First-principles data

Formula & Case & Theory & Hirshfeld charge on the Mo in the product [e] & Hirshfeld charge on the Si in the product [e] \\
\hline
gas-phase addition MoO2(acac)2 + SiH4 → Mo(SiH3O)(acac)2(OH) & acac: acetylacetonate & ωB97X-D3(BJ) & 0.78 & 0.35 \\